Simulation summary

MACE-MPA-0 (machine-learned potential) gives FeMnNi2 [I-4m2] a C44 of 115.5 GPa.

DFT-r2SCAN predicts that the (100) surface of Bi2NbVO8 [I-4m2] (11.1 Å film) has a VBM depth below vacuum of 7.52 eV.

DFT-PBE predicts that Cl2KRb(11-20) surface [R-3m] (d_slab = 6.8 Å) has a VBM depth below vacuum of 5.42 eV.

MEAM (force field) gives CoFe2Ni3 [C2] a volume per atom of 11.4 A^3/atom.

DFT-PBEsol gives Br substituting for S in a sheet of ZrS2 (1 in 24) a cell length a of 3.628 angstrom, a thickness t measured between outermost atomic centres of 3.161 angstrom, a doped-site bond distance d_avg, averaged over the 3 nearest neighbours of 2.829 angstrom and a relative change in area per atom of -0.265 %.

DFT (LDA) predicts that a neutral vacant C site (4-fold site) in C5PbSi4 [I-4] (30 atoms per supercell) (remark: doubtful: the moment doesn't fit the electron count, so bands are partly filled on this k-mesh) has a net spin magnetic moment per cell of 1.099 μ_B and a largest on-site spin moment of 0.187 μ_B.

DFT-r2SCAN predicts that the (001) surface of Co [Fm-3m] (3.5 Å film) has a magnetization M of 1.87 Bohr magnetons per atom.

DFT-r2SCAN gives the (100) surface of FeB-type HfSi [Pnma] (10.2 Å film) a γ_surf of 2.62 J/m2.

DFT-r2SCAN gives a neutral vacant C site in α-cristobalite-like CO2 (24-site supercell, μ_O at the O-rich limit) a formation energy E_f of 5.19 eV.

RPBE+D3 gives Ga2S3(11-20) surface [R-3] (d_slab = 6.2 Å) (remark: doubtful: the cells may differ in a second way, such as a distortion that only some of them made, so their differences needn't come from the stated change) a VBM depth below vacuum of 6.40 eV.

SevenNet-l3i5+D3(BJ) (machine-learned potential) gives a substitutional Ge impurity at the Sb site (next to 1 Al and 3 Ga) in Al2Ga2InSb5 [R3m] (site fraction 1/20) a ΔE_sub of 0.14 eV.

rev-vdW-DF2 predicts that a 2D sheet of SSeSnZn [R3m] (3L) (remark: doubtful) has a VBM depth below vacuum of 5.18 eV.

DFT-r2SCAN predicts that In3Ga2AlAs6 [P3m1] has a calculated band gap of 0.33 eV.

DFT-PBE gives AlGaN2 [P3m1] a calculated minimum vertical band gap of 2.982 eV.

WC gives AuSn2(111) surface [Fm-3m] (d_slab = 3.9 Å) a density of states N(E) averaged over approximately EF ± 0.2 eV of 0.567 states/eV per atom.

DFT-PBEsol gives GeSSeSn(11-20) surface [R3m] (d_slab = 4.0 Å) a VBM depth below vacuum of 4.86 eV.

SCAN predicts that AsGaIn2Sb2(010) surface [Imm2] (d_slab = 20.2 Å) (remark: doubtful: the k-points may have missed a band edge, or a crossing of bands) has a VBM depth below vacuum of 4.65 eV.

r2SCAN+rVV10 predicts that a substitutional Al impurity at the Si site in Rh2Si2Th [I4/mmm] (site fraction 1/10) has a ΔE_sub of 0.49 eV.

PBE+D3(BJ) gives SSe2Sn2Te [P3m1] (-1% biaxial strain in the (0001) plane, indexed on the ordered cell) a density of states N(E) averaged over approximately EF ± 0.4 eV of 0.253 states/eV per atom.

DFT-PBEsol gives a substitutional P impurity at the Ge site (site 1 of 7) in C4Ge7Sn [Cm] (site fraction 1/21) a density of states N(E) averaged over approximately EF ± 0.4 eV of 0.203 states/eV per atom.

PW91 predicts that AlGa2Sb3(11-20) surface [P3m1] (d_slab = 8.8 Å) has a calculated band gap of 0.76 eV.

DFT-PBEsol gives AlO3Y [R32] a calculated maximum gap around the Fermi energy of 4.130 eV and a calculated energy of the lowest unoccupied state relative to the highest occupied state of 4.130 eV.

BLYP predicts that Heusler AlRu2Ti [Fm-3m] (remark: doubtful) has a density of states N(E) averaged over approximately EF ± 0.4 eV of 0.723 states/eV per atom.

revPBE gives CoP(001) surface [Pnma] (d_slab = 8.2 Å) (remark: doubtful: it includes the strain energy of another functional's geometry) a γ_surf of 1.26 J/m2.

DFT-PBEsol gives MnP-type GeNi (remark: doubtful: it includes the strain energy of another functional's geometry) a formation energy per atom of -0.37 eV atom⁻¹.

r2SCAN+rVV10 gives a substitutional Cl impurity at the Te site in PbSSnTe [R3m] (with 14.3% chlorine) a calculated maximum gap around the Fermi energy of 0.575 eV and a calculated energy of the lowest unoccupied state relative to the highest occupied state of 0.000 eV.

DFT-PBEsol predicts that a neutral Li-on-Ge antisite (4-fold site) in LiSr2Ge3 [Pnnm] (48-atom cell) has a density of states N(E) averaged over approximately EF ± 0.4 eV of 0.285 states/eV per atom.

DFT-PBEsol predicts that a substitutional As impurity at the P site in filled skutterudite LaOs4P12 [Im-3] (site fraction 1/24) has a cell length a of 8.092 angstrom, a doped-site bond distance d_avg, averaged over the 4 nearest neighbours of 2.411 angstrom and a lattice volume change on a per-atom basis of 0.752 %.

DFT (LDA) gives a neutral vacant S site in wurtzite MgS ((0001)-oriented, in-plane biaxial strain of +1.6%, supercell size 36 atoms) a calculated maximum gap around the Fermi energy of 2.099 eV and a calculated energy of the lowest unoccupied state relative to the highest occupied state of 2.099 eV.

DFT-PBE predicts that GaIn2O6Sc [R3] has an electron effective mass of 0.28 m₀.

DFT-PBE predicts that a substitutional Sn impurity at the Sb site (next to 2 Ga and 2 In) in Ga3InSb4 [Amm2] (with 6.25% tin) has a cell length a of 4.439 angstrom, a lattice constant b of 8.941 angstrom, a unit cell dimension c of 12.68 angstrom, a doped-site bond distance d_avg, averaged over the 4 nearest neighbours of 2.707 angstrom and a lattice volume change on a per-atom basis of -0.007 %.

rev-vdW-DF2 predicts that CN2Ta3(010) surface [Amm2] (d_slab = 4.6 Å) has a work function φ of 4.60 eV.